r2SCAN+rVV10 gives Zn2In2S5 (R3m) (remark: without LO-TO splitting) a highest zone-center phonon frequency of 401 cm⁻¹.
r2SCAN+rVV10 gives CsHoSiS4 (P2_12_12_1) a highest mode slope of 7.9 cm-1/GPa, a highest mode Gruneisen parameter of 0.40, a least Gruneisen parameter of modes from 50 cm-1 of 0.19 and a bulk modulus of 29 GPa.
r2SCAN+SOC predicts that hole-type charge carriers in NaZnZr2F11 (C2/m) has a Seebeck coefficient at 600 K (doping 1e+18 per cm³) of 780 μV/K, a Seebeck coefficient at 600 K (doping 1e+19 per cm³) of 582 μV/K, a Seebeck coefficient at 600 K (doping 1e+20 per cm³) of 383 μV/K and a Seebeck coefficient at 600 K (doping 1e+21 per cm³) of 182 μV/K.
HSE06+SOC gives BeCdGe2As4 (I-4) a undoped Seebeck coefficient with scattering by density of states (600 K) of -320 μV/K and a undoped Seebeck coefficient with scattering by density of states (900 K) of -293 μV/K.
r2SCAN meta-GGA gives CsAs3O8 (C2/c) (at a temperature of 300 K) a cubic forces at classical thermal displacements percent of harmonic of 13, a four phonon percent of heat carrying phonons scattering of 14 and a tunnelling percent of conductivity of 11.
r2SCAN+U gives Ca2CrRuO6 (C2/m) (remark: without LO-TO splitting) a highest zone-center phonon frequency of 767 cm⁻¹.
r2SCAN meta-GGA gives OsPS (P21/c) (at 600 K) a frequency below which heat is carried in 100 nm grains (50%) of 111 cm-1 and a frequency below which heat is carried in 100 nm grains (90%) of 199 cm-1.
r2SCAN+rVV10 gives Mn3AlTe6 (Pm) (remark: without LO-TO splitting) a highest zone-center phonon frequency of 334 cm⁻¹.
r2SCAN+SOC predicts that hole-type charge carriers in SnGeTe2 (Pm) (remark: The undoped crystal's own electrons and holes change the coefficient by 10 μV/K or more up to 10¹⁸ per cm³ at 300 K, up to 10¹⁹ at 600 K and up to 10¹⁹ at 900 K, and the second set's often at heavier doping and lower temperature too. Those values hang on the gap, and on giving electrons and holes the same relaxation time. r2SCAN usually makes a gap too narrow. HSE06 gives these bands a gap of 0.16 eV) has a highest power factor over relaxation time (with a coefficient of at least 100 microvolt per K, 300 K) of 15 ×10¹⁰ W/(m K² s).
HSE06+SOC predicts that n-type conduction in La3Ga5SiO14 (langasite) (P3) has a highest power factor over relaxation time (with a coefficient of at least 100 microvolt per K, 600 K) of 7.1 ×10¹⁰ W/(m K² s) and a highest power factor over relaxation time (with a coefficient of at least 100 microvolt per K, 900 K) of 14 ×10¹⁰ W/(m K² s).
r2SCAN meta-GGA gives Cd2SnGeP4 (I-4) an electronic permittivity of 10.8, an ionic permittivity of 2.66, a refractive index of 3.29, a birefringence of 0.035, a reflectance below the gap of 0.285 and an electronic polarisability of 35.1 Å³ per formula unit.
r2SCAN meta-GGA gives Sr2SnO4 (strontium orthostannate) (P4_2/ncm) (remark: without LO-TO splitting) a highest zone-center phonon frequency of 761 cm⁻¹.
r2SCAN meta-GGA predicts that stannite-type CuZn2GaSe4 has a rms displacement at 298 K (Cu, c) of 0.127 Å, a rms displacement at 298 K (Cu, perpendicular to c) of 0.125 Å, a rms displacement at 298 K (Zn, c) of 0.111 Å, a rms displacement at 298 K (Zn, perpendicular to c) of 0.111 Å, a rms displacement at 298 K (Ga, c) of 0.095 Å and a rms displacement at 298 K (Ga, perpendicular to c) of 0.098 Å.
r2SCAN+SOC predicts that AgCuGa2Te2Se2 (C2) (remark: The undoped crystal's own electrons and holes change the coefficient by 10 μV/K or more up to 10¹⁸ per cm³ at 600 K and up to 10¹⁹ at 900 K, and the second set's often at heavier doping and lower temperature too. Those values, of which some even have their sign reversed, hang on the gap, and on giving electrons and holes the same relaxation time. r2SCAN usually makes a gap too narrow. HSE06 gives these bands a gap of 1.07 eV) has a undoped Seebeck coefficient (third, 300 K) of -695 μV/K, a undoped Seebeck coefficient (third, 600 K) of -341 μV/K and a undoped Seebeck coefficient (third, 900 K) of -233 μV/K.
r2SCAN meta-GGA gives La2YAgS5 (Cmc2_1) a rms displacement along one axis at 0 K (Ag) of 0.057 Å, a rms displacement along one axis at 0 K (La) of 0.037 Å, a rms displacement along one axis at 0 K (Y) of 0.040 Å and a rms displacement along one axis at 0 K (S) of 0.053 Å.
r2SCAN meta-GGA gives W7Mo (Im-3m) a mean linear thermal expansion (1000 K) of 4.6 ppm/K and a mean linear thermal expansion (1300 K) of 4.7 ppm/K.